r²SCAN on HSE06 geometries run on baddeleyite (zirconium oxide), point defect Co(Zr), charge +2, spin 5/2, about C1 symmetry, nucleus: Zr with 7 O at 2.02 to 2.28 Å, 3.93 Å from the atom with the most spin (remark: hardly checked against measurements for such a metal; a lower, rearranged state exists; the ground state is unsure; the isotropic part is numerically unsure by about 3 MHz; the isotropic part lacks core polarization; in a test radical the isotropic part was over 25% off the all-electron value) finished: ⁹¹Zr Fermi contact term A_iso = 3.56 MHz